2H-WS₂:F (P63/mmc, 6.25% S-site substitution, [F] = 2.3×10²¹ cm⁻³) (bulk layered crystal, periodic neutral dopants, undoped r2SCAN+rVV10 lattice, site symmetry m, no SOC) was studied in HSE06 on r2SCAN+rVV10 geometries (remark: not checked against measurements; another form is close in energy, and other methods may prefer it), where its energy of the conduction valley at 0.25 of the way from K to H relative to the band edge in the undoped host equals 0.126 eV and its change on doping in the energy of the conduction valley at 0.25 of the way from K to H relative to the band edge equals -0.012 eV.
An O atom (in C4H11O2Si; bonded to C and Si) of the adsorbed product of the step O-Si(nPr)(OMe)2* + H2O → O-Si(nPr)(OH)(OMe)* + MeOH (earlier: Si(nPr)(OMe)3 binds at O-H and loses OMe as MeOH) on amorphous SiO2 with 4.1 OH per nm² (coverage 0.69 per nm²) was studied in r2SCAN ΔSCF on r2SCAN+rVV10 geometries (remark: not checked against measurements; one small patch, and a learned potential made the glass; the surface is metastable, as it has a lower form; the product may have lower forms), where its core-level O 1s binding-energy shift (relative to O bonded to C and Si in gaseous Si(nPr)(OMe)3) equals 0.01 eV.
The (Mg_Al + Mg_Al) complex in α-aluminium oxide (charge +1, spin 3/2, about C1 symmetry, nucleus: O with 2 Al at 1.83 to 1.97 Å and 2 Mg at 1.99 to 2.28 Å, with the most spin, mean of 2 alike) was studied in hybrid DFT (HSE06) (remark: the ground state is unsure), where its principal component of A(¹⁷O) with the smallest absolute value equals 21.9 MHz, its principal component of A(¹⁷O) with the second-largest magnitude equals 22.5 MHz, its largest-magnitude principal value of the ¹⁷O hyperfine tensor equals -87.1 MHz and its core contribution to the ¹⁷O Fermi contact term equals 30.7 MHz.
The reaction SiH4(g) → SiH3* + H* (dissociative adsorption; SiH3 goes to the N atom and H to the In atom) at two bonded surface atoms (bare In and bare N) on clean InN(11-20) (1.40 nm² cell) was studied in HSE06-D3(BJ)//r2SCAN+rVV10 (remark: not checked against measurements), where its E(product) − E(separated reactants) equals -2.29 eV.
A Si atom (in C3H9Si; bonded to 3 C, and to O of the surface) of reacted SiMe3Cl (split into C3H9Si (on O) and Cl (on Ga)) on hydroxylated β-Ga2O3(010), with 5.8 terminal OH and 5.8 bridging OH per nm² (coverage 0.73 per nm²) was studied in PBEsol ΔSCF on r2SCAN+rVV10 geometries (remark: not checked against measurements; other products may be lower), where its Si 2p3/2 binding energy shift relative to Si bonded to 3 C and one Cl in gas-phase SiMe3Cl equals -0.63 eV.
The B–vacancy complex in Ta (tantalum metal) in No. 229 (vacancies in thermal equilibrium, B₂H₆ and H₂ partial pressures of 1 bar each, neglecting compound formation) was studied in RPBE on rescaled r2SCAN geometries (remark: not checked against measurements; beyond the dilute limit, so only a formal value), where its log10 of the equilibrium concentration of dissolved B in atoms per host atom at 800 °C equals -1.1.
gaseous Cu(thd)2⁻ (singlet, anion of: bis(2,2,6,6-tetramethyl-3,5-heptanedionato)copper) was studied in ωB97X-D3(BJ), where its zero-point energy equals 15.354 eV.
Fe on Si's site in 3C-SiC in F-43m (charge +2, 2 unpaired electrons) was studied in DFT (PBEsol) (remark: from a small supercell, whose images affect the defect strongly; one k-point may split these falsely by several percent), where its on-site IFC of Fe (softest axis) equals 23.1 eV/Å², its on-site force constant of Fe along the intermediate principal axis equals 23.1 eV/Å² and its on-site IFC of Fe (stiffest axis) equals 23.4 eV/Å².
Within r2SCAN+rVV10, an F atom (in F4Mo; bonded to Mo; F-Mo 1.80 Å) of reacted MoF6 (split into F4Mo (on Hf and O) and 2 × F (on Hf)) on bare monoclinic HfO2(001) (coverage 0.95 per nm²) (remark: the surface is metastable, as it has a lower form; other products may be lower) is found to have a z − z(top heavy atom of the adsorbate-free surface) of 2.8 Å.
Within ωB97M-V/C-PCM//B3LYP-D4, attack by two HF(aq) on the SiN_x model cluster Si(NHSiH₃)₂(NH₂)-NHSiH₃ with rupture of the Si–N bond (1 M pre-complexed etchant, +3 explicit H2O, associative route) (remark: this method missed its lab check) is found to have a product-complex free energy at 25 °C, referenced to the free reactants of -86.2 kJ mol⁻¹.
An O atom (neighbours Ga at 1.89 Å (which has 5 O), Zn at 1.96 Å (4 O), Zn at 2.02 Å (4 O)) in amorphous In-Ga-Zn oxide (In:Ga:Zn = 2:1:3) (defect-free, quenched sample 1, 1 eV broadening, energy scale calibrated to ZnO's measured peak) was studied in LAK with a full core hole on r2SCAN geometries (remark: not checked against measurements; a learned potential made the glass), where its σ_peak (O K-edge absorption, 1st of 3 peaks) equals 1.22 Mb, its oxygen K-edge photoabsorption cross section at peak 2 of 3 equals 0.88 Mb and its O K-edge absorption cross section at the 3rd of 3 peaks equals 0.40 Mb.
an antipolar Pbca Hf₀.₅Zr₀.₅O₂ (201) slab in vacuum (8 cation layers) (indices in the a, b, c = 10.0, 5.2, 5.1 Å setting, Hf/Zr alternating plane by plane, after adsorption of 3 H₂O per side per 75 Å² cell) was studied in LDA on r2SCAN+rVV10 geometries (remark: not checked against measurements; sensitive to the arrangement of H), where its magnitude of the vacuum-level offset between the two faces equals 0.37 eV.